Calculated properties

Within DFT-HSE06, N on C's site with added H near the interface of SiO2 on the polar faces of 4H-SiC (3.9 Å into the 4H-SiC from interface 1, the Si face, (0001), of 4H-SiC against SiO2) (remark: one site in one model; a metastable level; the passivant doesn't stay bonded at the defect; its depth differs with its charge; this method missed its lab check) is found to have an E(+2/+1) − E<sub>V</sub> in terms of the 4H-SiC valence band edge of 1.69 eV.